Simulation summary

compound & space group & system & theory & remark & result \\
\hline
trigonal Hf2Zr2SSe7 & P3m1, no. 156 & - & r²SCAN+D3(BJ) & - & unit-cell edge length a 3.755 Å; lattice parameter c 24.59 Å \\
trigonal La2Zn3Al6 & P31m, no. 157 & Hf substituting for La (Hf_La), 1 in 6 & r2SCAN meta-GGA & - & unit-cell edge length a 7.708 Å; lattice parameter c 4.194 Å; mean dopant–neighbour distance over the 15 closest atoms 3.235 Å; volume change per atom -2.791 % \\
Sr4AuN2I & R-3m & Te substituting for I, 1 in 4 & r2SCAN meta-GGA & - & unit-cell edge length a 3.960 Å; lattice parameter c 45.24 Å; mean dopant–neighbour distance over the 6 closest atoms 3.379 Å; volume change per atom -0.294 % \\
orthorhombic BaScCuTe3 & Cmcm, no. 63 & Na substituting for Ba (Na_Ba), 1 in 6 & r2SCAN meta-GGA & - & unit-cell edge length a 4.283 Å; unit cell dimension b 14.91 Å; lattice parameter c 11.01 Å; mean dopant–neighbour distance over the 10 closest atoms 3.603 Å; volume change per atom -0.982 % \\
tetragonal Cs2SnBr4I2 & I4/mmm, no. 139 & - & HSE06 hybrid DFT & - & unit-cell edge length a 8.171 Å; lattice parameter c 11.22 Å; mass per unit volume 4.246 g/cm^3; ⟨d_NN⟩ 2.991 Å; minimum distance between any two atoms 2.634 Å \\
η-Fe5Si3 & - & Ir substituting for Si (Ir_Si), 1 in 12 & r2SCAN meta-GGA & doubtful: the cells may differ in a second way, such as a distortion that only some of them made, so their differences needn't come from the stated change & unit-cell edge length a 6.778 Å; lattice parameter c 4.660 Å; mean dopant–neighbour distance over the 11 closest atoms 2.549 Å; volume change per atom 2.761 % \\
tetragonal Zr3GeO8 & I-42m, no. 121 & Re substituting for Zr (Re_Zr) (4-fold site), 1 in 12 & HSE06 hybrid DFT & - & unit-cell edge length a 4.989 Å; lattice parameter c 10.43 Å; mean dopant–neighbour distance over the 4 closest atoms 1.961 Å; volume change per atom -0.749 % \\
monoclinic SrCa2Cu9 & C2/m, no. 12 & - & r2SCAN meta-GGA & - & unit-cell edge length a 9.068 Å; unit cell dimension b 5.232 Å; lattice parameter c 8.798 Å \\
trigonal VMoC & P3m1, no. 156 & - & r2SCAN meta-GGA & - & unit-cell edge length a 2.970 Å; lattice parameter c 4.562 Å \\
hexagonal MoSi2C3 & P63mc, no. 186 & N substituting for C (N_C) (next to 3 Mo and 1 Si), 1 in 24 & r2SCAN meta-GGA & - & unit-cell edge length a 3.090 Å; lattice parameter c 16.16 Å; mean dopant–neighbour distance over the 4 closest atoms 1.981 Å; volume change per atom -0.393 % \\
tetragonal Ba3SiO5 & I4/mcm, no. 140 & Pt substituting for Si (Pt_Si), 1 in 4 & r2SCAN meta-GGA & - & unit-cell edge length a 7.312 Å; lattice parameter c 11.66 Å; mean dopant–neighbour distance over the 4 closest atoms 1.927 Å; volume change per atom 3.760 % \\
tetragonal CoPdSi & P4/nmm, no. 129 & Ge substituting for Si (Ge_Si), 1 in 8 & r2SCAN meta-GGA & - & unit-cell edge length a 3.554 Å; lattice parameter c 6.007 Å; mean dopant–neighbour distance over the 9 closest atoms 2.489 Å; volume change per atom 0.902 % \\
YNi4InAl2 & C2/m & - & GGA-PBEsol & doubtful: the k-mesh, or the interpolation on it, may be too coarse & unit-cell edge length a 7.064 Å; unit cell dimension b 4.065 Å \\
rhombohedral Fe5Ni3 & R3m, no. 160 & Mo substituting for Fe (Mo_Fe) (site 2 of 5), 20% Mo & r2SCAN meta-GGA & - & unit-cell edge length a 2.595 Å; lattice parameter c 49.66 Å; mean dopant–neighbour distance over the 12 closest atoms 2.624 Å; volume change per atom 5.199 % \\
trigonal RbGaBiH & P3m1, no. 156 & Te substituting for Bi (Te_Bi), 16.7% Te & r2SCAN meta-GGA & - & unit-cell edge length a 4.565 Å; lattice parameter c 6.221 Å; volume change per atom 0.826 % \\
Mg3WPt12 & P4/mmm & Ca substituting for Mg (site 1 of 2), 1 in 6 & r2SCAN meta-GGA & - & unit-cell edge length a 3.956 Å; lattice parameter c 15.74 Å; mean dopant–neighbour distance over the 12 closest atoms 2.839 Å; volume change per atom 1.344 % \\